Relaxed structures from a DFT study of an ordered monolayer of the phosphonic acid C10H6F17O3P (R-PO(OH)2 → RPO3H* + H*, R = 1H,1H,2H,2H-perfluorodecyl, H* on a surface anion) on bare hexagonal La2O3(0001)

They can include metastable forms, forms that only their symmetry keeps from distorting, and reference structures, such as a clean host or a free molecule. Many lattices were held, and may come from another functional. Learned potentials proposed many of the starting structures, and made any amorphous part.

A slab (20 C, 34 F, 12 H, 16 La, 30 O and 2 P atoms), relaxed in rev-vdW-DF2 with the first 20 atoms held:
114
Lattice="-7.8573 0 0 0 -6.8046 0 0 0 48" pbc="T T F"
O -5.894 -5.671 1
O -1.966 -5.671 1
O -3.93 -2.268 1
O -0.001 -2.268 1
La -3.93 -4.537 1.603
La -0.001 -4.537 1.603
La -5.894 -1.135 1.603
La -1.965 -1.135 1.603
O -5.895 -3.402 3.106
O -1.966 -3.402 3.106
O -3.931 0 3.106
O -0.002 0 3.106
La -5.898 -5.674 4.585
La -1.969 -5.674 4.585
La -3.933 -2.271 4.585
La -0.005 -2.271 4.585
O -3.933 -4.539 5.241
O -0.004 -4.539 5.241
O -5.897 -1.137 5.241
O -1.969 -1.137 5.241
O -7.824 -2.321 6.991
O -3.978 -2.31 7.017
O -5.899 -5.65 7.108
O -1.969 -5.59 7.085
La -7.856 -4.528 7.717
La -3.942 -4.51 7.747
La -1.941 -1.173 7.672
La -5.912 -1.138 7.698
O -5.879 -3.162 9.084
O -3.675 -0.209 9.091
O -0.346 -0.233 9.192
O -1.958 -3.16 9.316
H -4.348 -6.61 9.697
H -6.213 -3.853 9.736
H -6.813 -0.137 9.951
O -5.982 -0.513 10.429
La -1.792 -5.481 10.624
O -4.143 -4.733 10.621
O -7.481 -4.534 10.677
La -3.915 -2.35 10.838
La -0.123 -2.197 10.907
O -2.064 -0.903 11.496
La -5.736 -5.457 12.108
O -2.138 -3.42 12.285
O -6.006 -2.913 12.424
H -2.125 -0.648 12.45
O -4.571 -0.902 12.898
O -1.727 -5.707 13.13
O -7.096 -0.752 13.115
P -5.858 -1.64 13.34
P -2.466 -4.406 13.477
O -3.978 -4.568 13.671
H -0.643 -3.583 14.713
C -1.722 -3.645 14.937
H -2.095 -2.611 15.02
C -5.679 -2.17 15.048
H -4.761 -2.78 15.06
H -6.51 -2.846 15.305
H -4.992 -0.174 15.679
H -1.792 -5.5 16.107
C -5.61 -1.009 16.054
C -1.961 -4.419 16.237
H -6.617 -0.621 16.273
H -2.996 -4.28 16.588
F -7.584 -4.431 17.062
F -3.597 -1.645 17.143
C -1.001 -3.932 17.31
F -0.898 -2.555 17.275
C -4.965 -1.505 17.341
F -5.447 -2.756 17.658
F -4.666 -6.145 18.25
C -5.181 -0.573 18.572
C -1.402 -4.361 18.749
F -6.531 -0.438 18.749
F -1.493 -5.728 18.755
F -2.647 -3.844 18.999
F -7.844 -2.659 19.685
F -3.169 -0.94 19.771
F -7.227 -4.774 19.926
C -0.438 -3.925 19.91
C -4.521 -1.062 19.916
F -4.832 -2.376 20.11
F -4.733 -5.748 20.981
C -4.962 -0.271 21.201
C -1.129 -3.938 21.317
F -1.923 -5.041 21.412
F -1.91 -2.824 21.411
F -6.298 -0.473 21.396
F -6.885 -3.201 22.2
F -2.884 -0.467 22.375
C -0.121 -3.948 22.523
C -4.217 -0.712 22.519
F -7.585 -5.236 22.74
F -4.406 -2.052 22.694
F -4.687 -5.438 23.617
F -0.807 -2.015 23.736
C -4.7 -6.788 23.826
C -0.738 -3.374 23.847
F -2.001 -3.876 23.992
F -5.977 -0.38 24.106
F -2.571 -6.555 24.904
F -6.469 -3.378 24.927
C -7.776 -3.715 25.135
C -3.813 -0.285 25.084
F -3.697 -1.637 25.24
F -0.001 -5.054 25.384
F -0.25 -1.644 26.33
C -4.36 -6.515 26.434
F -4.532 -5.177 26.357
C -0.393 -2.982 26.433
F -1.688 -3.268 26.696
F -5.53 -0.286 26.778
F -3.451 -6.78 27.402
F -7.492 -3.417 27.467

A slab (20 C, 34 F, 12 H, 16 La, 30 O and 2 P atoms), relaxed in rev-vdW-DF2 with the first 20 atoms held:
114
Lattice="-7.8573 0 0 0 -6.8046 0 0 0 48" pbc="T T F"
O -5.894 -5.671 1
O -1.966 -5.671 1
O -3.93 -2.268 1
O -0.001 -2.268 1
La -3.93 -4.537 1.603
La -0.001 -4.537 1.603
La -5.894 -1.135 1.603
La -1.965 -1.135 1.603
O -5.895 -3.402 3.106
O -1.966 -3.402 3.106
O -3.931 0 3.106
O -0.002 0 3.106
La -5.898 -5.674 4.585
La -1.969 -5.674 4.585
La -3.933 -2.271 4.585
La -0.005 -2.271 4.585
O -3.933 -4.539 5.241
O -0.004 -4.539 5.241
O -5.897 -1.137 5.241
O -1.969 -1.137 5.241
O -7.818 -2.285 7
O -3.966 -2.342 7.023
O -5.896 -5.65 7.104
O -1.974 -5.595 7.069
La -0.005 -4.497 7.712
La -1.987 -1.165 7.678
La -5.874 -1.143 7.681
La -3.934 -4.566 7.755
O -6.037 -3.152 9.105
O -0.289 -0.068 9.12
O -3.598 -0.255 9.175
O -1.879 -3.179 9.327
H -7.326 -6.71 9.677
H -5.627 -3.847 9.712
H -5 -0.102 9.91
O -5.864 -0.436 10.369
O -4.322 -4.552 10.526
La -2.013 -5.475 10.676
O -7.689 -4.625 10.942
La -0.061 -2.344 10.884
La -3.859 -2.189 10.856
O -1.889 -0.932 11.522
La -5.835 -5.411 12.128
O -2.304 -3.445 12.337
O -5.991 -2.858 12.415
H -1.907 -0.666 12.476
O -4.559 -0.848 12.932
O -7.088 -0.696 13.06
O -1.949 -5.749 13.165
P -5.858 -1.584 13.332
P -2.627 -4.423 13.534
O -4.134 -4.553 13.766
H -0.74 -3.636 14.694
C -1.81 -3.686 14.966
C -5.75 -2.113 15.046
H -4.882 -2.793 15.076
H -2.166 -2.647 15.072
H -6.635 -2.723 15.288
H -4.933 -0.166 15.67
C -5.606 -0.955 16.046
H -1.825 -5.542 16.133
C -2.001 -4.463 16.271
H -6.585 -0.498 16.262
H -3.026 -4.334 16.651
F -7.605 -4.472 17.045
F -3.648 -1.726 17.154
C -1.014 -3.967 17.316
F -0.91 -2.59 17.265
C -5.006 -1.493 17.338
F -5.575 -2.706 17.654
F -4.611 -6.141 18.236
C -5.17 -0.548 18.566
F -1.442 -5.749 18.793
C -1.385 -4.381 18.767
F -6.512 -0.362 18.754
F -2.64 -3.888 19.024
F -0.027 -2.62 19.685
F -3.159 -0.956 19.76
F -7.181 -4.708 19.922
C -0.426 -3.903 19.914
C -4.513 -1.059 19.904
F -4.844 -2.37 20.085
F -4.696 -5.75 20.984
C -4.943 -0.273 21.195
C -1.109 -3.943 21.326
F -1.872 -5.068 21.419
F -1.917 -2.85 21.431
F -6.281 -0.459 21.387
F -6.901 -3.13 22.219
F -2.87 -0.476 22.377
C -0.1 -3.934 22.527
C -4.202 -0.733 22.508
F -7.504 -5.206 22.712
F -4.384 -2.077 22.659
F -4.689 -5.481 23.636
F -0.849 -2.059 23.791
C -4.699 -0.03 23.822
C -0.743 -3.418 23.864
F -1.992 -3.958 23.986
F -5.977 -0.437 24.083
F -2.591 -6.589 24.933
F -6.482 -3.388 24.956
C -7.779 -3.776 25.146
C -3.822 -0.349 25.083
F -3.68 -1.703 25.205
F -7.818 -5.125 25.35
C -4.402 -6.627 26.438
F -4.625 -5.295 26.383
F -0.347 -1.761 26.406
C -0.429 -3.106 26.466
F -1.71 -3.46 26.714
F -5.553 -0.449 26.758
F -3.493 -0.069 27.411
F -7.51 -3.539 27.487

A slab (20 C, 34 F, 12 H, 20 La, 36 O and 2 P atoms), relaxed in rev-vdW-DF2 with the first 25 atoms held:
124
Lattice="-9.8216 3.4023 0 0 -6.8046 0 0 0 48" pbc="T T F"
O -1.966 -5.671 1
O -7.859 -2.269 1
O -3.93 -2.269 1
O -0.001 -2.269 1
O -5.894 1.134 1
La -3.93 -4.537 1.603
La -0.001 -4.537 1.603
La -5.894 -1.135 1.603
La -1.965 -1.135 1.603
La -7.858 2.267 1.603
O -5.895 -3.402 3.106
O -1.966 -3.402 3.106
O -7.859 0 3.106
O -3.931 0 3.106
O -0.002 0 3.106
La -1.969 -5.674 4.585
La -7.862 -2.271 4.585
La -3.933 -2.271 4.585
La -0.005 -2.271 4.585
La -5.898 1.131 4.585
O -3.933 -4.539 5.241
O -0.004 -4.539 5.241
O -5.897 -1.137 5.241
O -1.968 -1.137 5.241
O -7.861 2.265 5.241
O -5.872 1.092 6.981
O -1.914 -5.697 7.078
O -0.096 -2.338 7.082
O -7.839 -2.189 7.06
O -3.964 -2.204 7.132
La -7.844 2.263 7.626
La -3.902 -4.548 7.709
La -5.91 -1.08 7.736
La -9.798 -1.169 7.767
La -1.973 -1.117 7.759
O -9.64 3.145 8.954
O -5.868 -3.776 9.137
O -4.098 0.35 9.348
O -7.922 0.518 9.283
O -2.308 -3.556 9.399
H -6.116 -2.96 9.691
H -9.672 -2.944 9.667
O -9.735 -1.518 10.449
O -6.166 -1.521 10.378
O -1.87 -0.941 10.531
La -0.058 -2.373 10.599
La -6.002 0.97 10.641
La -3.797 -2.164 10.864
La -2.232 -5.544 11.034
O -4.348 -4.384 11.726
La -7.905 -1.947 11.846
O -8.019 2.412 11.771
O -1.81 -3.202 12.353
O -4.007 -0.333 12.547
H -4.592 -4.106 12.636
H -7.993 1.896 12.608
O -9.189 -0.01 12.861
O -6.488 0.024 12.919
O -5.516 -2.284 13.169
O -0.917 -5.391 13.267
P -0.786 -3.862 13.327
P -5.24 -0.781 13.387
H -0.545 -1.116 14.439
C -1.053 -3.195 14.982
H -5.487 1.662 15.005
H -2.14 -3.055 15.105
C -4.998 -0.474 15.148
H -3.749 -5.495 15.246
C -0.299 -1.874 15.204
H -9.033 1.35 15.175
H -4.16 -1.098 15.495
C -4.77 0.997 15.518
H -5.912 -0.86 15.633
H -0.731 -3.948 15.715
F -9.331 -2.676 16.04
F -1.956 -0.781 16.507
C -0.668 -1.295 16.554
F -3.411 -3.828 17.02
F -5.568 -3.322 17.031
C -4.966 1.182 17.016
C -9.548 3.237 17.068
F -6.278 0.904 17.352
F -8.347 2.666 17.38
C -4.632 -4.188 17.537
F -0.66 -2.283 17.512
F -4.181 0.29 17.713
F -1.214 -5.289 17.84
F -8.368 -1.178 18.231
C -0.286 -6.179 18.307
F -3.297 -2.015 18.979
C -4.561 -4.04 19.098
C -9.031 -1.98 19.121
F -0.902 -0.253 19.144
F -5.497 -1.859 19.285
F -3.509 -4.787 19.543
F -5.716 -4.536 19.63
C -4.376 -2.565 19.611
F -8.15 -2.863 19.674
F -0.646 -3.579 19.79
C -9.612 -1.109 20.296
F -7.64 0.253 20.3
F -0.482 -5.341 21.131
C -8.522 -0.357 21.143
C -4.135 -2.447 21.159
F -2.68 -0.561 21.239
F -4.859 -0.154 21.178
F -9.503 1.81 21.336
F -3.027 -3.171 21.482
C -3.901 -0.985 21.679
F -5.221 -2.967 21.808
F -7.847 -1.271 21.903
C -9.12 0.742 22.09
F -6.95 1.631 22.609
F -0.39 -3.158 22.743
F -3.85 -5.277 23.188
C -3.937 -0.869 23.244
C -8.126 1.274 23.175
F -1.972 0.467 23.635
F -5.235 -0.916 23.656
F -3.257 -1.911 23.807
C -3.311 0.45 23.803
F -8.672 2.362 23.764
F -7.895 0.343 24.124
F -3.579 0.529 25.126

A slab (20 C, 34 F, 12 H, 20 La, 36 O and 2 P atoms), relaxed in rev-vdW-DF2 with the first 25 atoms held:
124
Lattice="-9.8216 3.4023 0 0 -6.8046 0 0 0 48" pbc="T T F"
O -1.966 -5.671 1
O -7.859 -2.269 1
O -3.93 -2.269 1
O -0.001 -2.269 1
O -5.894 1.134 1
La -3.93 -4.537 1.603
La -0.001 -4.537 1.603
La -5.894 -1.135 1.603
La -1.965 -1.135 1.603
La -7.858 2.267 1.603
O -5.895 -3.402 3.106
O -1.966 -3.402 3.106
O -7.859 0 3.106
O -3.931 0 3.106
O -0.002 0 3.106
La -1.969 -5.674 4.585
La -7.862 -2.271 4.585
La -3.933 -2.271 4.585
La -0.005 -2.271 4.585
La -5.898 1.131 4.585
O -3.933 -4.539 5.241
O -0.004 -4.539 5.241
O -5.897 -1.137 5.241
O -1.968 -1.137 5.241
O -7.861 2.265 5.241
O -1.901 -5.651 7.035
O -0.027 -2.304 7.029
O -5.842 1.052 7.026
O -7.886 -2.215 7.108
O -3.991 -2.222 7.101
La -3.907 -4.539 7.727
La -0.013 -4.511 7.721
La -1.99 -1.117 7.67
La -7.799 2.263 7.684
La -5.957 -1.146 7.779
O -0.053 -0.414 9.137
O -5.651 -3.82 9.214
O -2.137 -3.17 9.338
O -7.899 0.552 9.277
O -3.573 0.218 9.463
H -9.726 -2.974 9.684
O -9.737 -1.542 10.345
O -6.055 -1.207 10.29
La -0.006 -2.488 10.567
La -3.974 -2.165 10.677
La -5.933 1.148 10.692
La -2.097 -5.671 11.157
O -1.709 -1.179 11.647
O -4.093 -4.371 11.671
La -7.782 -1.962 11.704
O -7.887 2.41 11.701
O -4.035 -0.27 12.484
H -4.135 -4.188 12.634
H -1.83 -1.419 12.589
H -8.026 1.969 12.57
O -9.111 0.072 12.748
O -1.757 -3.872 12.915
O -5.462 -2.321 12.901
O -6.496 -0.037 13.003
O -0.016 -5.674 13.275
P -5.214 -0.842 13.304
P -0.359 -4.184 13.491
C -4.802 -0.777 15.061
C -0.264 -3.68 15.232
H -3.749 -1.09 15.162
H -0.578 -2.622 15.26
H -6.604 -2.021 15.386
H -4.847 0.279 15.369
F -4.572 -3.704 15.532
H -9.019 -0.279 15.512
H -1.888 -5.094 15.703
C -5.731 -1.64 15.942
C -1.109 -4.509 16.219
F -9.395 -2.944 16.209
C -5.007 -2.839 16.523
F -6.851 -4.305 16.778
H -6.117 -1.053 16.786
H -1.623 -3.851 16.936
C -0.252 -5.465 17.028
F -3.869 -2.426 17.195
F -1.989 -0.236 17.327
C -5.893 -3.661 17.518
F -4.453 1.243 17.577
F -9.11 -1.36 17.732
C -1.085 -6.299 18.05
F -9.393 2.066 18.234
C -5.142 -4.711 18.406
F -6.513 -2.777 18.36
F -6.856 0.443 18.504
F -1.777 -5.415 18.838
C -0.295 -0.46 18.999
F -4.253 -4.048 19.19
F -1.979 -2.128 19.175
C -6.075 1.214 19.321
F -4.607 -0.641 19.566
F -9.262 -3.111 19.747
C -1.203 -1.319 19.956
F -6.878 2.034 20.057
F -9.611 0.197 20.259
C -5.311 0.263 20.313
F -7.265 -1.101 20.608
F -2.008 -0.488 20.682
C -0.431 -2.235 20.971
F -4.446 1.001 21.063
F -5.184 -2.644 21.263
C -6.25 -0.517 21.307
F -2.503 -3.363 21.422
F -9.331 1.908 21.65
F -0.572 -5.16 21.908
C -1.37 -2.915 22.037
C -5.529 -1.642 22.12
F -6.773 0.384 22.19
F -4.401 -1.133 22.696
C -0.722 -4.126 22.783
F -7.536 -2.794 22.773
F -1.711 -1.976 22.968
C -6.377 -2.297 23.26
F -9.317 -0.352 23.254
F -2.819 -4.948 23.631
F -5.656 -3.315 23.786
C -1.548 -4.668 23.997
F -6.65 -1.413 24.242
F -0.963 -5.807 24.435
F -1.568 -3.778 25.011

A slab (10 C, 17 F, 6 H, 12 La, 21 O and 1 P atoms), relaxed in rev-vdW-DF2 with the first 15 atoms held:
67
Lattice="-5.893 -3.4023 0 0 -6.8046 0 0 0 48" pbc="T T F"
O -1.966 -5.671 1
O -3.93 -2.269 1
O -0.001 -2.269 1
La -3.93 -4.537 1.603
La -0.001 -4.537 1.603
La -1.965 -1.135 1.603
O -3.931 -6.804 3.106
O -0.002 -6.804 3.106
O -1.966 -3.402 3.106
La -1.969 -5.674 4.585
La -3.933 -2.271 4.585
La -0.005 -2.271 4.585
O -3.933 -4.539 5.241
O -0.004 -4.539 5.241
O -1.968 -1.137 5.241
O -3.905 -9.054 7.058
O -1.969 -5.709 7.057
O -0.036 -2.257 7.055
La -3.936 -4.538 7.744
La -0.008 -4.538 7.746
La -1.965 -1.138 7.668
O -5.499 -9.975 9.365
O -4.342 -6.564 9.386
O -1.991 -3.873 9.368
O -1.965 -1.142 10.066
La -3.878 -9.043 10.804
La -1.99 -5.743 10.81
La -0.066 -2.231 10.838
O -3.945 -4.525 11.736
O -0.022 -4.546 11.706
O -3.273 -7.226 12.635
O -0.744 -7.177 12.684
H -0.008 -4.574 12.683
H -3.956 -4.525 12.714
O -1.959 -2.591 12.681
P -2.003 -7.929 13.179
F -4.817 -4.97 14.837
C -2.119 -7.925 14.987
H -3.132 -8.303 15.21
H -0.972 -2.964 15.249
H -2.089 -6.881 15.335
C -1.113 -1.991 15.748
C -5.628 -4.777 15.943
F -5.697 -3.414 16.156
F -2.673 -4.808 16.525
H -1.52 -2.196 16.749
F -4.726 -6.746 16.897
C -4.901 -5.412 17.172
C -3.522 -4.807 17.6
F -3.723 -3.514 17.988
F -2.476 -6.831 18.295
F -5.739 -5.295 18.252
F -0.61 -4.869 18.353
C -2.825 -5.598 18.775
C -1.533 -4.923 19.357
F -3.715 -5.754 19.795
F -1.828 -3.652 19.761
F -4.527 -8.584 20.043
F -0.752 -6.997 20.282
C -0.915 -5.678 20.594
C -5.425 -8.517 21.068
F -5.585 -7.213 21.44
F -1.79 -5.577 21.637
F -4.509 -3.753 21.957
C -4.778 -9.273 22.276
F -3.614 -8.654 22.581
F -5.581 -9.247 23.36

A slab (10 C, 17 F, 6 H, 12 La, 21 O and 1 P atoms), relaxed in rev-vdW-DF2 with the first 15 atoms held:
67
Lattice="-5.893 -3.4023 0 0 -6.8046 0 0 0 48" pbc="T T F"
O -1.966 -5.671 1
O -3.93 -2.269 1
O -0.001 -2.269 1
La -3.93 -4.537 1.603
La -0.001 -4.537 1.603
La -1.965 -1.135 1.603
O -3.931 -6.804 3.106
O -0.002 -6.804 3.106
O -1.966 -3.402 3.106
La -1.969 -5.674 4.585
La -3.933 -2.271 4.585
La -0.005 -2.271 4.585
O -3.933 -4.539 5.241
O -0.004 -4.539 5.241
O -1.968 -1.137 5.241
O -5.867 -5.652 7.058
O -1.999 -5.66 7.055
O -3.934 -2.307 7.057
La -3.928 -4.54 7.669
La -0.007 -4.539 7.745
La -1.972 -1.139 7.747
O -3.958 -7.278 9.373
O -0.413 -6.572 9.386
O -1.567 -3.172 9.359
O -3.923 -4.543 10.067
La -5.838 -5.644 10.797
La -2.028 -5.639 10.84
La -3.953 -2.342 10.817
O -0.018 -4.527 11.737
O -1.982 -1.15 11.708
O -5.236 -3.827 12.631
O -3.929 -6.002 12.674
H -0.031 -4.523 12.715
O -2.708 -3.786 12.693
H -1.96 -1.177 12.685
P -3.971 -4.537 13.178
F -0.926 -5.073 14.828
C -4.103 -4.544 14.985
H -5.124 -4.909 15.194
H -3.001 -6.413 15.259
H -4.063 -3.503 15.339
C -3.118 -5.433 15.752
C -1.727 -4.847 15.935
F -1.765 -3.479 16.131
F -4.677 -8.257 16.516
H -3.53 -5.62 16.755
F -0.825 -6.813 16.898
C -1.004 -5.48 17.169
C -5.52 -8.268 17.596
F -5.731 -6.979 17.991
F -1.842 -5.361 18.249
F -4.462 -3.485 18.287
F -2.609 -1.507 18.321
C -4.812 -9.057 18.766
C -3.518 -8.375 19.336
F -3.82 -7.108 19.748
F -5.695 -9.21 19.792
F -0.612 -1.778 19.988
F -2.691 -3.638 20.238
C -2.876 -2.325 20.562
C -1.499 -1.737 21.025
F -1.682 -7.246 21.411
F -3.741 -2.249 21.615
F -0.521 -3.765 21.877
C -0.819 -2.491 22.217
F -5.562 -5.248 22.519
F -1.611 -2.5 23.31

A slab (10 C, 17 F, 6 H, 12 La, 21 O and 1 P atoms), relaxed in rev-vdW-DF2 with the first 15 atoms held:
67
Lattice="-5.893 -3.4023 0 0 -6.8046 0 0 0 48" pbc="T T F"
O -1.966 -5.671 1
O -3.93 -2.269 1
O -0.001 -2.269 1
La -3.93 -4.537 1.603
La -0.001 -4.537 1.603
La -1.965 -1.135 1.603
O -3.931 -6.804 3.106
O -0.002 -6.804 3.106
O -1.966 -3.402 3.106
La -1.969 -5.674 4.585
La -3.933 -2.271 4.585
La -0.005 -2.271 4.585
O -3.933 -4.539 5.241
O -0.004 -4.539 5.241
O -1.968 -1.137 5.241
O -1.97 -5.705 7.057
O -3.901 -2.254 7.058
O -0.037 -2.257 7.06
La -1.967 -7.936 7.668
La -3.935 -4.54 7.747
La -0.004 -4.543 7.746
O -4.35 -6.594 9.374
O -1.982 -3.876 9.392
O -5.483 -3.187 9.364
O -1.964 -7.92 10.066
La -1.976 -5.738 10.849
La -3.867 -2.237 10.8
La -0.072 -2.241 10.809
O -5.888 -7.956 11.724
O -3.953 -4.548 11.733
O -1.964 -2.613 12.602
H -5.886 -7.941 12.702
O -3.241 -7.24 12.686
H -3.979 -4.575 12.709
O -0.708 -0.415 12.72
P -1.972 -1.172 13.187
H -3.614 -2.774 14.615
C -1.994 -1.332 14.989
H -1.029 -1.792 15.261
H -2.02 -7.138 15.452
C -3.179 -2.204 15.453
H -3.981 -8.392 15.885
F -4.358 -4.859 15.952
F -1.77 -4.058 15.961
C -2.736 -3.213 16.49
C -3.902 -4.111 17.016
F -4.915 -3.282 17.418
F -2.16 -2.573 17.566
F -5.136 -6.782 17.671
F -2.55 -5.918 17.781
C -3.552 -5.083 18.197
C -4.749 -5.969 18.703
F -5.785 -5.152 19.042
F -3.101 -4.336 19.244
F -0.199 -5.098 19.456
F -3.392 -7.712 19.603
C -4.409 -6.871 19.949
C -5.614 -7.732 20.478
F -0.708 -3.484 20.899
F -3.998 -6.064 20.97
F -1.06 -6.939 21.258
F -4.294 -2.765 21.268
C -5.253 -8.687 21.669
C -0.557 -6.132 22.219
F -4.77 -7.947 22.709
F -1.543 -5.342 22.693
F -0.097 -0.1 23.23
